Relaxed structures from a DFT study of the reaction N-AlEt2* + NH2 → N-AlEt(CH2CH2)* + NH3 (hydrogen abstraction by a radical; following N-H* + AlEt3 → N-AlEt2* + C2H6; the grafted Al is bonded to one N and one NH2 of the surface) on AlN(10-10), with one NH2 on each top Al and one H on each top N

They can include metastable forms, forms that only their symmetry keeps from distorting, and reference structures, such as a clean host or a free molecule. Many lattices were held, and may come from another functional. Learned potentials proposed many of the starting structures, and made any amorphous part.

A slab (49 Al, 4 C, 47 H and 61 N atoms, net moment 1 μB), relaxed in r2SCAN+rVV10 with the first 72 atoms held:
161
Lattice="10.556 0 0 -4.6852 8.7729 0 0 0 32.5" pbc="T T F"
H 1.182 0.505 6
H 3.92 1.971 6
H 6.657 3.428 6
H -1.161 4.895 6
H 1.577 6.352 6
H 4.315 7.818 6
H 2.739 0.37 6.476
H 5.476 1.83 6.475
H 8.215 3.294 6.476
H 0.396 4.754 6.476
H 3.135 6.218 6.476
H 5.872 7.679 6.476
N 1.778 0.233 6.77
N 4.515 1.695 6.77
N 7.253 3.156 6.77
N -0.566 4.62 6.77
N 2.173 6.081 6.771
N 4.91 7.544 6.77
H 8.093 1.277 7.665
H 0.274 2.738 7.665
H 3.012 4.201 7.665
H 5.75 5.662 7.665
H -2.068 7.125 7.665
H 0.67 8.586 7.665
Al 1.391 0.721 8.49
Al 4.128 2.183 8.49
Al 6.866 3.645 8.49
Al -0.952 5.107 8.49
Al 1.786 6.569 8.49
Al 4.524 8.031 8.49
N 8.298 0.921 8.608
N 0.48 2.384 8.607
N 3.218 3.846 8.607
N 5.956 5.308 8.607
N -1.863 6.77 8.607
N 0.875 8.232 8.607
N 3.023 0.95 9.423
N 5.761 2.412 9.423
N -2.057 3.875 9.423
N 0.681 5.337 9.423
N 3.418 6.799 9.423
N -4.4 8.261 9.423
Al 6.633 0.752 9.457
Al 9.371 2.214 9.457
Al 1.553 3.676 9.457
Al 4.29 5.138 9.457
Al 7.028 6.6 9.457
Al -0.79 8.062 9.457
Al 0.003 0.001 11.213
N 6.924 0.212 11.232
Al 2.741 1.463 11.213
N -0.894 1.674 11.232
Al 5.479 2.925 11.213
N 1.844 3.136 11.232
Al -2.339 4.387 11.213
N 4.581 4.598 11.232
Al 0.398 5.849 11.213
N -3.237 6.06 11.232
Al 3.136 7.311 11.213
N -0.499 7.522 11.232
Al 5.278 0.001 12.131
N 1.648 0.214 12.116
Al 8.016 1.463 12.131
N 4.386 1.676 12.116
Al 0.198 2.925 12.131
N 7.124 3.138 12.116
Al 2.936 4.387 12.131
N -0.694 4.6 12.116
Al 5.673 5.849 12.131
N 2.043 6.062 12.116
Al -2.145 7.311 12.131
N 4.781 7.524 12.116
Al 1.369 0.732 13.902
N 8.293 0.942 13.914
Al 4.108 2.193 13.901
N 0.478 2.409 13.918
Al 6.845 3.658 13.903
N 3.213 3.868 13.919
Al -0.965 5.123 13.911
N 5.949 5.33 13.921
Al 1.764 6.578 13.914
N -1.864 6.792 13.916
Al 4.495 8.038 13.908
N 0.872 8.252 13.918
Al 6.652 0.726 14.815
N 3.02 0.94 14.794
Al -1.173 2.198 14.807
N 5.755 2.402 14.797
Al 1.568 3.663 14.822
N -2.062 3.873 14.796
Al 4.3 5.12 14.82
N 0.676 5.336 14.832
Al -3.51 6.583 14.814
N 3.403 6.79 14.824
Al -0.772 8.034 14.818
N 6.144 8.25 14.789
Al 10.533 0.029 16.555
N 6.929 0.203 16.604
Al 2.724 1.495 16.561
N 9.649 1.678 16.587
Al 5.457 2.949 16.566
N 1.847 3.154 16.609
Al -2.349 4.416 16.568
N 4.578 4.606 16.608
Al 0.429 5.862 16.639
N -3.218 6.074 16.604
Al 3.093 7.294 16.622
N -0.49 7.509 16.61
N 1.645 0.207 17.376
N 4.397 1.644 17.41
N 7.123 3.135 17.395
N -0.691 4.564 17.441
N 4.791 7.505 17.411
Al 8.012 1.466 17.518
Al 0.213 2.878 17.529
Al 2.942 4.391 17.549
Al 5.697 5.829 17.514
Al -2.138 7.336 17.524
Al 0.601 8.759 17.487
N 2.043 6.062 17.594
H 1.406 0.604 18.304
H 4.163 2.017 18.343
H 6.925 3.487 18.343
H -0.856 4.809 18.421
H 4.663 7.783 18.387
N 0.596 2.254 19.197
N 3.384 3.78 19.223
N 6.093 5.364 19.248
N 8.069 1.182 19.311
N -1.934 7.161 19.326
N 0.948 8.27 19.268
H 4.342 3.93 19.524
H 6.902 5.929 19.52
Al 1.841 6.545 19.474
H 6.277 0.215 19.64
H 1.494 2.506 19.593
H 8.573 0.428 19.756
H 0.073 8.272 19.792
H 8.236 2.011 19.881
H -0.103 2.284 19.928
H 5.383 5.544 19.95
H -1.436 6.473 19.872
H 2.8 3.918 20.038
H -2.465 7.751 19.955
H -0.173 4.899 20.174
H 4.321 7.36 20.253
H 7.631 4.373 20.531
C 0.603 5.492 20.683
C 3.408 6.918 20.674
N 8.461 3.85 20.852
H 3.74 5.939 21.05
H 0.064 6.316 21.182
H 1.491 3.624 21.421
H 7.411 0.015 21.597
H -1.874 4.243 21.773
C 1.187 4.607 21.792
C 2.969 7.761 21.885
H 2.061 5.059 22.269
H 2.074 7.347 22.362
H 0.464 4.406 22.593
H 3.742 7.821 22.66

A slab (49 Al, 4 C, 47 H and 61 N atoms, net moment 1 μB), relaxed in r2SCAN+rVV10 with the first 72 atoms held:
161
Lattice="10.556 0 0 -4.6852 8.7729 0 0 0 32.5" pbc="T T F"
H 1.182 0.505 6
H 3.92 1.971 6
H 6.657 3.428 6
H -1.161 4.895 6
H 1.577 6.352 6
H 4.315 7.818 6
H 2.739 0.37 6.476
H 5.476 1.83 6.475
H 8.215 3.294 6.476
H 0.396 4.754 6.476
H 3.135 6.218 6.476
H 5.872 7.679 6.476
N 1.778 0.233 6.77
N 4.515 1.695 6.77
N 7.253 3.156 6.77
N -0.566 4.62 6.77
N 2.173 6.081 6.771
N 4.91 7.544 6.77
H 8.093 1.277 7.665
H 0.274 2.738 7.665
H 3.012 4.201 7.665
H 5.75 5.662 7.665
H -2.068 7.125 7.665
H 0.67 8.586 7.665
Al 1.391 0.721 8.49
Al 4.128 2.183 8.49
Al 6.866 3.645 8.49
Al -0.952 5.107 8.49
Al 1.786 6.569 8.49
Al 4.524 8.031 8.49
N 8.298 0.921 8.608
N 0.48 2.384 8.607
N 3.218 3.846 8.607
N 5.956 5.308 8.607
N -1.863 6.77 8.607
N 0.875 8.232 8.607
N 3.023 0.95 9.423
N 5.761 2.412 9.423
N -2.057 3.875 9.423
N 0.681 5.337 9.423
N 3.418 6.799 9.423
N -4.4 8.261 9.423
Al 6.633 0.752 9.457
Al 9.371 2.214 9.457
Al 1.553 3.676 9.457
Al 4.29 5.138 9.457
Al 7.028 6.6 9.457
Al -0.79 8.062 9.457
Al 0.003 0.001 11.213
N 6.924 0.212 11.232
Al 2.741 1.463 11.213
N -0.894 1.674 11.232
Al 5.479 2.925 11.213
N 1.844 3.136 11.232
Al -2.339 4.387 11.213
N 4.581 4.598 11.232
Al 0.398 5.849 11.213
N -3.237 6.06 11.232
Al 3.136 7.311 11.213
N -0.499 7.522 11.232
Al 5.278 0.001 12.131
N 1.648 0.214 12.116
Al 8.016 1.463 12.131
N 4.386 1.676 12.116
Al 0.198 2.925 12.131
N 7.124 3.138 12.116
Al 2.936 4.387 12.131
N -0.694 4.6 12.116
Al 5.673 5.849 12.131
N 2.043 6.062 12.116
Al -2.145 7.311 12.131
N 4.781 7.524 12.116
Al 1.369 0.733 13.902
N 8.293 0.942 13.914
Al 4.108 2.194 13.9
N 0.478 2.41 13.919
Al 6.845 3.658 13.902
N 3.213 3.868 13.919
Al -0.965 5.123 13.909
N 5.949 5.331 13.921
Al 1.764 6.579 13.912
N -1.865 6.792 13.916
Al 4.495 8.039 13.906
N 0.872 8.252 13.918
Al 6.652 0.728 14.814
N 3.019 0.941 14.795
Al -1.174 2.197 14.806
N 5.755 2.403 14.797
Al 1.567 3.663 14.822
N -2.062 3.872 14.793
Al 4.3 5.121 14.819
N 0.676 5.336 14.828
Al -3.511 6.584 14.812
N 3.404 6.791 14.821
Al -0.773 8.036 14.816
N 6.144 8.251 14.79
Al 10.534 0.029 16.556
N 6.93 0.206 16.603
Al 2.723 1.497 16.562
N 9.648 1.678 16.587
Al 5.456 2.95 16.566
N 1.844 3.155 16.611
Al -2.352 4.417 16.562
N 4.578 4.608 16.608
Al 0.429 5.865 16.631
N -3.219 6.075 16.602
Al 3.096 7.298 16.616
N -0.489 7.511 16.607
N 1.645 0.207 17.379
N 4.396 1.645 17.41
N 7.122 3.138 17.392
N -0.692 4.568 17.43
N 4.79 7.506 17.414
Al 8.012 1.47 17.52
Al 0.209 2.88 17.526
Al 5.698 5.829 17.515
Al -2.136 7.336 17.521
Al 0.601 8.761 17.484
Al 2.942 4.392 17.55
N 2.044 6.065 17.584
H 1.413 0.611 18.305
H 4.162 2.02 18.344
H 6.923 3.489 18.341
H -0.866 4.828 18.404
H 4.658 7.784 18.389
N 0.568 2.262 19.198
N 3.379 3.793 19.225
N 6.096 5.353 19.245
N 8.069 1.192 19.309
N -1.918 7.153 19.32
N 0.95 8.272 19.265
H 4.338 3.954 19.516
H 6.94 5.865 19.513
Al 1.867 6.561 19.454
H 6.283 0.22 19.629
H 1.424 2.551 19.654
H 8.583 0.453 19.77
H 0.075 8.28 19.79
H 8.137 2.016 19.913
H -0.168 2.177 19.888
H -1.41 6.472 19.864
H 5.406 5.567 19.957
H -2.484 7.707 19.951
H 2.801 3.919 20.052
H -0.128 4.892 20.116
H 4.333 7.382 20.266
H 7.427 4.22 20.709
C 0.629 5.463 20.662
C 3.414 6.933 20.669
H 3.733 5.948 21.039
N 8.12 3.652 21.196
H 0.129 6.311 21.165
H -1.684 4.263 21.502
H 7.382 0.015 21.601
H 1.215 3.52 21.591
C 1.282 4.6 21.649
C 2.954 7.761 21.882
H 7.673 3.294 22.034
H 2.063 7.33 22.35
H 1.868 5.017 22.46
H 3.721 7.824 22.663

A slab (49 Al, 4 C, 44 H and 60 N atoms, net moment 1 μB), relaxed in r2SCAN+rVV10 with the first 72 atoms held:
157
Lattice="10.556 0 0 -4.6852 8.7729 0 0 0 32.5" pbc="T T F"
H 1.182 0.505 6
H 3.92 1.971 6
H 6.657 3.428 6
H -1.161 4.895 6
H 1.577 6.352 6
H 4.315 7.818 6
H 2.739 0.37 6.476
H 5.476 1.83 6.475
H 8.215 3.294 6.476
H 0.396 4.754 6.476
H 3.135 6.218 6.476
H 5.872 7.679 6.476
N 1.778 0.233 6.77
N 4.515 1.695 6.77
N 7.253 3.156 6.77
N -0.566 4.62 6.77
N 2.173 6.081 6.771
N 4.91 7.544 6.77
H 8.093 1.277 7.665
H 0.274 2.738 7.665
H 3.012 4.201 7.665
H 5.75 5.662 7.665
H -2.068 7.125 7.665
H 0.67 8.586 7.665
Al 1.391 0.721 8.49
Al 4.128 2.183 8.49
Al 6.866 3.645 8.49
Al -0.952 5.107 8.49
Al 1.786 6.569 8.49
Al 4.524 8.031 8.49
N 8.298 0.921 8.608
N 0.48 2.384 8.607
N 3.218 3.846 8.607
N 5.956 5.308 8.607
N -1.863 6.77 8.607
N 0.875 8.232 8.607
N 3.023 0.95 9.423
N 5.761 2.412 9.423
N -2.057 3.875 9.423
N 0.681 5.337 9.423
N 3.418 6.799 9.423
N -4.4 8.261 9.423
Al 6.633 0.752 9.457
Al 9.371 2.214 9.457
Al 1.553 3.676 9.457
Al 4.29 5.138 9.457
Al 7.028 6.6 9.457
Al -0.79 8.062 9.457
Al 0.003 0.001 11.213
N 6.924 0.212 11.232
Al 2.741 1.463 11.213
N -0.894 1.674 11.232
Al 5.479 2.925 11.213
N 1.844 3.136 11.232
Al -2.339 4.387 11.213
N 4.581 4.598 11.232
Al 0.398 5.849 11.213
N -3.237 6.06 11.232
Al 3.136 7.311 11.213
N -0.499 7.522 11.232
Al 5.278 0.001 12.131
N 1.648 0.214 12.116
Al 8.016 1.463 12.131
N 4.386 1.676 12.116
Al 0.198 2.925 12.131
N 7.124 3.138 12.116
Al 2.936 4.387 12.131
N -0.694 4.6 12.116
Al 5.673 5.849 12.131
N 2.043 6.062 12.116
Al -2.145 7.311 12.131
N 4.781 7.524 12.116
Al 1.369 0.731 13.903
N 8.293 0.942 13.915
Al 4.108 2.192 13.9
N 0.478 2.407 13.919
Al 6.845 3.657 13.903
N 3.214 3.868 13.918
Al -0.965 5.122 13.91
N 5.949 5.33 13.92
Al 1.765 6.578 13.914
N -1.865 6.791 13.915
Al 4.495 8.038 13.909
N 0.873 8.251 13.919
Al 6.654 0.725 14.818
N 3.02 0.938 14.793
Al -1.173 2.195 14.809
N 5.755 2.4 14.794
Al 1.568 3.66 14.821
N -2.06 3.87 14.794
Al 4.3 5.122 14.82
N 0.676 5.333 14.827
Al -3.511 6.582 14.814
N 3.404 6.792 14.826
Al -0.772 8.033 14.817
N 6.143 8.25 14.792
Al 10.536 0.022 16.56
N 6.937 0.206 16.613
Al 2.725 1.49 16.561
N 9.648 1.672 16.594
Al 5.453 2.949 16.56
N 1.846 3.149 16.608
Al -2.35 4.416 16.563
N 4.577 4.607 16.606
Al 0.431 5.859 16.63
N -3.219 6.072 16.602
Al 3.096 7.292 16.628
N -0.486 7.506 16.607
N 1.649 0.199 17.376
N 4.399 1.64 17.406
N 7.118 3.137 17.387
N -0.689 4.561 17.433
N 4.793 7.501 17.426
Al 8.012 1.48 17.523
Al 0.214 2.876 17.528
Al 2.943 4.387 17.546
Al 5.703 5.822 17.525
Al -2.132 7.329 17.527
Al 0.604 8.756 17.488
N 2.042 6.056 17.588
H 1.423 0.6 18.305
H 4.162 2.015 18.339
H 6.895 3.516 18.322
H -0.843 4.833 18.407
H 4.656 7.773 18.402
N 0.592 2.249 19.193
N 3.384 3.769 19.215
N 6.106 5.281 19.23
N 8.085 1.257 19.331
N -1.893 7.149 19.32
N 0.95 8.254 19.264
H 4.346 3.914 19.509
H 7.001 5.659 19.537
Al 1.832 6.525 19.474
H 1.471 2.502 19.626
H 6.274 0.181 19.666
H 0.073 8.247 19.787
H 8.657 0.609 19.854
H -0.116 2.146 19.906
H 7.946 2.075 19.914
H -1.371 6.466 19.85
H 2.806 3.905 20.033
H 5.456 5.461 19.985
H -2.541 7.604 19.952
H -0.164 4.857 20.179
H 4.308 7.396 20.221
C 0.614 5.457 20.673
C 3.433 6.922 20.681
H 3.758 5.934 21.034
H 0.073 6.272 21.182
H 1.564 3.614 21.416
H 7.524 0.028 21.729
C 1.212 4.582 21.786
C 2.878 7.718 21.779
H 2.061 5.062 22.281
H 0.478 4.351 22.566
H 2.328 7.25 22.587

A slab (49 Al, 4 C, 44 H and 60 N atoms, net moment 1 μB), relaxed in r2SCAN+rVV10 with the first 72 atoms held:
157
Lattice="10.556 0 0 -4.6852 8.7729 0 0 0 32.5" pbc="T T F"
H 1.182 0.505 6
H 3.92 1.971 6
H 6.657 3.428 6
H -1.161 4.895 6
H 1.577 6.352 6
H 4.315 7.818 6
H 2.739 0.37 6.476
H 5.476 1.83 6.475
H 8.215 3.294 6.476
H 0.396 4.754 6.476
H 3.135 6.218 6.476
H 5.872 7.679 6.476
N 1.778 0.233 6.77
N 4.515 1.695 6.77
N 7.253 3.156 6.77
N -0.566 4.62 6.77
N 2.173 6.081 6.771
N 4.91 7.544 6.77
H 8.093 1.277 7.665
H 0.274 2.738 7.665
H 3.012 4.201 7.665
H 5.75 5.662 7.665
H -2.068 7.125 7.665
H 0.67 8.586 7.665
Al 1.391 0.721 8.49
Al 4.128 2.183 8.49
Al 6.866 3.645 8.49
Al -0.952 5.107 8.49
Al 1.786 6.569 8.49
Al 4.524 8.031 8.49
N 8.298 0.921 8.608
N 0.48 2.384 8.607
N 3.218 3.846 8.607
N 5.956 5.308 8.607
N -1.863 6.77 8.607
N 0.875 8.232 8.607
N 3.023 0.95 9.423
N 5.761 2.412 9.423
N -2.057 3.875 9.423
N 0.681 5.337 9.423
N 3.418 6.799 9.423
N -4.4 8.261 9.423
Al 6.633 0.752 9.457
Al 9.371 2.214 9.457
Al 1.553 3.676 9.457
Al 4.29 5.138 9.457
Al 7.028 6.6 9.457
Al -0.79 8.062 9.457
Al 0.003 0.001 11.213
N 6.924 0.212 11.232
Al 2.741 1.463 11.213
N -0.894 1.674 11.232
Al 5.479 2.925 11.213
N 1.844 3.136 11.232
Al -2.339 4.387 11.213
N 4.581 4.598 11.232
Al 0.398 5.849 11.213
N -3.237 6.06 11.232
Al 3.136 7.311 11.213
N -0.499 7.522 11.232
Al 5.278 0.001 12.131
N 1.648 0.214 12.116
Al 8.016 1.463 12.131
N 4.386 1.676 12.116
Al 0.198 2.925 12.131
N 7.124 3.138 12.116
Al 2.936 4.387 12.131
N -0.694 4.6 12.116
Al 5.673 5.849 12.131
N 2.043 6.062 12.116
Al -2.145 7.311 12.131
N 4.781 7.524 12.116
Al 1.369 0.731 13.902
N 8.293 0.941 13.915
Al 4.108 2.193 13.9
N 0.479 2.408 13.919
Al 6.845 3.656 13.902
N 3.214 3.868 13.919
Al -0.964 5.122 13.91
N 5.948 5.329 13.92
Al 1.765 6.578 13.914
N -1.864 6.791 13.915
Al 4.494 8.037 13.909
N 0.873 8.252 13.919
Al 6.654 0.725 14.82
N 3.02 0.939 14.792
Al -1.172 2.194 14.808
N 5.755 2.4 14.795
Al 1.569 3.661 14.822
N -2.06 3.869 14.792
Al 4.3 5.122 14.822
N 0.677 5.334 14.828
Al -3.511 6.581 14.811
N 3.403 6.792 14.829
Al -0.771 8.033 14.817
N 6.144 8.249 14.788
Al 10.537 0.022 16.555
N 6.935 0.205 16.615
Al 2.726 1.491 16.561
N 9.648 1.672 16.593
Al 5.453 2.949 16.561
N 1.847 3.151 16.61
Al -2.35 4.414 16.56
N 4.576 4.608 16.609
Al 0.432 5.859 16.632
N -3.219 6.071 16.598
Al 3.094 7.291 16.632
N -0.484 7.507 16.608
N 1.648 0.199 17.373
N 4.399 1.64 17.406
N 7.119 3.136 17.386
N -0.688 4.559 17.428
N 4.796 7.5 17.422
Al 8.013 1.478 17.522
Al 0.215 2.874 17.528
Al 5.706 5.822 17.523
Al -2.133 7.329 17.52
Al 0.602 8.758 17.492
Al 2.942 4.389 17.553
N 2.038 6.06 17.601
H 1.423 0.6 18.302
H 4.158 2.02 18.337
H 6.897 3.515 18.322
H -0.848 4.835 18.399
H 4.671 7.785 18.396
N 0.585 2.239 19.194
N 3.394 3.752 19.215
N 6.118 5.278 19.224
N 8.087 1.243 19.328
N -1.886 7.137 19.308
N 0.939 8.273 19.279
H 4.354 3.917 19.506
H 7.022 5.645 19.521
Al 1.798 6.542 19.486
H 6.269 0.198 19.674
H 1.441 2.513 19.657
H 8.655 0.585 19.843
H -1.315 6.478 19.815
H 0.06 8.279 19.797
H -0.144 2.124 19.884
H 7.963 2.059 19.917
H 2.815 3.881 20.034
H 5.481 5.461 19.989
H -2.531 7.563 19.961
H -0.206 4.863 20.112
H 4.288 7.319 20.109
C 0.61 5.385 20.629
C 3.435 6.894 20.656
H 1.216 4.542 20.992
H 3.754 5.901 20.997
H -0.473 7.03 21.643
H 7.675 0.036 21.725
C 3.049 7.728 21.798
C 0.036 6.087 21.875
H -0.685 5.458 22.409
H 0.827 6.34 22.582
H 2.734 7.286 22.734

A slab (49 Al, 4 C, 44 H and 60 N atoms, net moment 1 μB), relaxed in r2SCAN+rVV10 with the first 72 atoms held:
157
Lattice="10.556 0 0 -4.6852 8.7729 0 0 0 32.5" pbc="T T F"
H 1.182 0.505 6
H 3.92 1.971 6
H 6.657 3.428 6
H -1.161 4.895 6
H 1.577 6.352 6
H 4.315 7.818 6
H 2.739 0.37 6.476
H 5.476 1.83 6.475
H 8.215 3.294 6.476
H 0.396 4.754 6.476
H 3.135 6.218 6.476
H 5.872 7.679 6.476
N 1.778 0.233 6.77
N 4.515 1.695 6.77
N 7.253 3.156 6.77
N -0.566 4.62 6.77
N 2.173 6.081 6.771
N 4.91 7.544 6.77
H 8.093 1.277 7.665
H 0.274 2.738 7.665
H 3.012 4.201 7.665
H 5.75 5.662 7.665
H -2.068 7.125 7.665
H 0.67 8.586 7.665
Al 1.391 0.721 8.49
Al 4.128 2.183 8.49
Al 6.866 3.645 8.49
Al -0.952 5.107 8.49
Al 1.786 6.569 8.49
Al 4.524 8.031 8.49
N 8.298 0.921 8.608
N 0.48 2.384 8.607
N 3.218 3.846 8.607
N 5.956 5.308 8.607
N -1.863 6.77 8.607
N 0.875 8.232 8.607
N 3.023 0.95 9.423
N 5.761 2.412 9.423
N -2.057 3.875 9.423
N 0.681 5.337 9.423
N 3.418 6.799 9.423
N -4.4 8.261 9.423
Al 6.633 0.752 9.457
Al 9.371 2.214 9.457
Al 1.553 3.676 9.457
Al 4.29 5.138 9.457
Al 7.028 6.6 9.457
Al -0.79 8.062 9.457
Al 0.003 0.001 11.213
N 6.924 0.212 11.232
Al 2.741 1.463 11.213
N -0.894 1.674 11.232
Al 5.479 2.925 11.213
N 1.844 3.136 11.232
Al -2.339 4.387 11.213
N 4.581 4.598 11.232
Al 0.398 5.849 11.213
N -3.237 6.06 11.232
Al 3.136 7.311 11.213
N -0.499 7.522 11.232
Al 5.278 0.001 12.131
N 1.648 0.214 12.116
Al 8.016 1.463 12.131
N 4.386 1.676 12.116
Al 0.198 2.925 12.131
N 7.124 3.138 12.116
Al 2.936 4.387 12.131
N -0.694 4.6 12.116
Al 5.673 5.849 12.131
N 2.043 6.062 12.116
Al -2.145 7.311 12.131
N 4.781 7.524 12.116
Al 1.369 0.731 13.903
N 8.293 0.941 13.915
Al 4.109 2.193 13.901
N 0.478 2.407 13.919
Al 6.846 3.657 13.903
N 3.214 3.868 13.918
Al -0.965 5.122 13.909
N 5.95 5.33 13.92
Al 1.766 6.578 13.912
N -1.865 6.791 13.916
Al 4.496 8.038 13.908
N 0.873 8.252 13.919
Al 6.654 0.726 14.817
N 3.02 0.939 14.794
Al 9.383 2.194 14.81
N 5.756 2.4 14.795
Al 1.569 3.661 14.82
N -2.059 3.87 14.794
Al 4.301 5.121 14.82
N 0.677 5.334 14.825
Al -3.511 6.583 14.815
N 3.405 6.792 14.823
Al -0.772 8.034 14.818
N 6.144 8.25 14.793
Al 10.537 0.023 16.563
N 6.935 0.204 16.611
Al 2.726 1.491 16.563
N 9.645 1.672 16.595
Al 5.456 2.95 16.562
N 1.845 3.15 16.607
Al -2.349 4.417 16.562
N 4.579 4.608 16.605
Al 0.433 5.862 16.628
N -3.218 6.073 16.604
Al 3.099 7.293 16.622
N -0.487 7.507 16.609
N 1.651 0.199 17.379
N 4.4 1.642 17.408
N 7.122 3.139 17.387
N -0.687 4.564 17.43
N 4.793 7.501 17.426
Al 8.007 1.477 17.525
Al 0.213 2.877 17.524
Al 2.944 4.385 17.547
Al 5.703 5.822 17.525
Al -2.133 7.328 17.528
Al 0.604 8.758 17.486
N 2.046 6.058 17.58
H 1.424 0.611 18.304
H 4.16 2.019 18.339
H 6.896 3.512 18.323
H -0.844 4.833 18.404
H 4.657 7.771 18.403
N 0.564 2.239 19.189
N 3.373 3.772 19.217
N 6.101 5.281 19.229
N 8.051 1.242 19.33
N -1.893 7.156 19.329
N 0.912 8.237 19.266
H 4.335 3.912 19.51
H 6.991 5.66 19.547
Al 1.852 6.534 19.452
H 6.187 0.187 19.694
H 1.393 2.537 19.687
H 0.003 8.192 19.735
H -0.183 2.055 19.845
H 8.517 0.521 19.86
H 7.963 2.057 19.925
H -1.426 6.437 19.863
H -2.563 7.606 19.942
H 2.797 3.894 20.046
H 5.441 5.452 19.978
H -0.163 4.862 20.177
H 4.314 7.397 20.244
C 0.643 5.417 20.671
C 3.407 6.927 20.651
H 3.753 5.944 21
H 0.182 6.259 21.219
H 1.211 3.457 21.59
C 1.342 4.533 21.61
H 2.627 8.738 21.63
C 2.948 7.722 21.886
H 1.977 4.935 22.391
H 2.095 7.243 22.377
H 3.735 7.819 22.643

A slab (49 Al, 4 C, 44 H and 60 N atoms, net moment 1 μB), relaxed in r2SCAN+rVV10 with the first 72 atoms held:
157
Lattice="10.556 0 0 -4.6852 8.7729 0 0 0 32.5" pbc="T T F"
H 1.182 0.505 6
H 3.92 1.971 6
H 6.657 3.428 6
H -1.161 4.895 6
H 1.577 6.352 6
H 4.315 7.818 6
H 2.739 0.37 6.476
H 5.476 1.83 6.475
H 8.215 3.294 6.476
H 0.396 4.754 6.476
H 3.135 6.218 6.476
H 5.872 7.679 6.476
N 1.778 0.233 6.77
N 4.515 1.695 6.77
N 7.253 3.156 6.77
N -0.566 4.62 6.77
N 2.173 6.081 6.771
N 4.91 7.544 6.77
H 8.093 1.277 7.665
H 0.274 2.738 7.665
H 3.012 4.201 7.665
H 5.75 5.662 7.665
H -2.068 7.125 7.665
H 0.67 8.586 7.665
Al 1.391 0.721 8.49
Al 4.128 2.183 8.49
Al 6.866 3.645 8.49
Al -0.952 5.107 8.49
Al 1.786 6.569 8.49
Al 4.524 8.031 8.49
N 8.298 0.921 8.608
N 0.48 2.384 8.607
N 3.218 3.846 8.607
N 5.956 5.308 8.607
N -1.863 6.77 8.607
N 0.875 8.232 8.607
N 3.023 0.95 9.423
N 5.761 2.412 9.423
N -2.057 3.875 9.423
N 0.681 5.337 9.423
N 3.418 6.799 9.423
N -4.4 8.261 9.423
Al 6.633 0.752 9.457
Al 9.371 2.214 9.457
Al 1.553 3.676 9.457
Al 4.29 5.138 9.457
Al 7.028 6.6 9.457
Al -0.79 8.062 9.457
Al 0.003 0.001 11.213
N 6.924 0.212 11.232
Al 2.741 1.463 11.213
N -0.894 1.674 11.232
Al 5.479 2.925 11.213
N 1.844 3.136 11.232
Al -2.339 4.387 11.213
N 4.581 4.598 11.232
Al 0.398 5.849 11.213
N -3.237 6.06 11.232
Al 3.136 7.311 11.213
N -0.499 7.522 11.232
Al 5.278 0.001 12.131
N 1.648 0.214 12.116
Al 8.016 1.463 12.131
N 4.386 1.676 12.116
Al 0.198 2.925 12.131
N 7.124 3.138 12.116
Al 2.936 4.387 12.131
N -0.694 4.6 12.116
Al 5.673 5.849 12.131
N 2.043 6.062 12.116
Al -2.145 7.311 12.131
N 4.781 7.524 12.116
Al 1.368 0.732 13.903
N 8.292 0.942 13.915
Al 4.107 2.194 13.9
N 0.477 2.408 13.919
Al 6.845 3.658 13.903
N 3.213 3.869 13.919
Al -0.966 5.123 13.909
N 5.948 5.33 13.92
Al 1.765 6.579 13.913
N -1.866 6.792 13.916
Al 4.494 8.038 13.908
N 0.872 8.253 13.919
Al 6.653 0.727 14.817
N 3.019 0.94 14.793
Al 9.382 2.196 14.809
N 5.754 2.402 14.795
Al 1.567 3.662 14.821
N -2.061 3.872 14.794
Al 4.299 5.123 14.82
N 0.676 5.335 14.826
Al -3.512 6.583 14.814
N 3.403 6.794 14.826
Al -0.773 8.035 14.817
N 6.142 8.251 14.791
Al 10.534 0.026 16.559
N 6.934 0.208 16.611
Al 2.724 1.494 16.562
N 9.644 1.674 16.594
Al 5.452 2.953 16.561
N 1.844 3.152 16.608
Al -2.351 4.418 16.562
N 4.575 4.611 16.607
Al 0.429 5.863 16.628
N -3.222 6.074 16.603
Al 3.094 7.295 16.627
N -0.489 7.51 16.608
N 1.647 0.202 17.376
N 4.397 1.646 17.407
N 7.118 3.141 17.387
N -0.69 4.565 17.432
N 4.791 7.505 17.425
Al 8.007 1.481 17.523
Al 0.211 2.878 17.526
Al 2.939 4.392 17.546
Al 5.7 5.826 17.526
Al -2.137 7.331 17.525
Al 0.602 8.761 17.486
N 2.038 6.061 17.585
H 1.419 0.608 18.302
H 4.16 2.02 18.34
H 6.894 3.515 18.324
H -0.844 4.834 18.407
H 4.66 7.783 18.4
N 0.571 2.241 19.191
N 3.374 3.783 19.217
N 6.094 5.289 19.233
N 8.07 1.252 19.326
N -1.905 7.154 19.323
N 0.908 8.242 19.262
H 4.333 3.926 19.518
H 6.987 5.667 19.544
Al 1.813 6.526 19.468
H 6.19 0.174 19.71
H 1.419 2.513 19.669
H 0.003 8.197 19.738
H 8.57 0.556 19.858
H -0.166 2.089 19.866
H 7.935 2.06 19.923
H -1.428 6.44 19.855
H -2.564 7.611 19.942
H 2.788 3.9 20.033
H 5.44 5.469 19.986
H -0.163 4.836 20.175
H 4.294 7.389 20.222
C 0.605 5.448 20.67
C 3.408 6.93 20.675
H 3.711 5.933 21.024
H 0.05 6.26 21.168
H 1.569 3.619 21.436
H 7.588 0.04 21.768
C 1.201 4.586 21.794
C 2.862 7.73 21.774
H 2.037 5.077 22.299
H 0.459 4.35 22.565
H 2.266 7.271 22.555
